Simulation summary

Rb2PdPtO4 (Amm2), +1.2% biaxial strain in the (100) plane
functional: DFT (r2SCAN)
maximum first-shell O–neighbour separation r_max: 1.972 Å
out-of-plane strain ε_⊥ for the (100) orientation: -0.281 %

orthorhombic PdO2F (C222_1, no. 20)
functional: DFT (r2SCAN)
maximum first-shell O–neighbour separation r_max: 1.316 Å

Sr2Cu2O5 (Pbam), -2% uniaxial strain along [001]
functional: DFT (r2SCAN)
maximum first-shell O–neighbour separation r_max: 2.105 Å
average Poisson strain: 0.747 %

monoclinic RuInO4 (P2_1/c, no. 14), +3% biaxial strain parallel to (001)
functional: DFT (r2SCAN)
maximum first-shell O–neighbour separation r_max: 2.172 Å
out-of-plane strain ε_⊥ for the (001) orientation: -2.628 %

orthorhombic TcPt3O6 (Cmmm, no. 65)
functional: DFT (r2SCAN)
maximum first-shell O–neighbour separation r_max: 2.506 Å

monoclinic fergusonite lutetium niobate, +2% axial strain in the [010] direction
functional: hybrid DFT (HSE06)
maximum first-shell O–neighbour separation r_max: 1.911 Å
average Poisson strain: -0.380 %

monoclinic SnS2O8 (C2/m, no. 12), at 3 GPa
functional: r2SCAN+rVV10
maximum first-shell O–neighbour separation r_max: 1.521 Å
relative volume change: -9.058 %

orthorhombic ordered Sn0.75Ge0.25O2 (Pmmm, no. 47)
functional: DFT (r2SCAN)
maximum first-shell O–neighbour separation r_max: 2.118 Å